Computed values

| Formula | Theory | Remark | Result |
|---|---|---|---|
| cubic KBr (100) covered by hexagonal AlN (11-20) | r²SCAN+rVV10 | - | work of separation W_sep 0.35 J m⁻²; shortest distance across the interface 2.63 Å; interfacial dipole energy 1.35 eV |
| NiAl (110) on a ThO2 (111) substrate | r²SCAN+rVV10 | this method failed a lab check: a work of adhesion's change between two substrates | work of separation W_sep 0.91 J m⁻²; W_ad (capped at 2γ_metal) 0.91 J m⁻²; Young–Dupré contact angle 123 ° |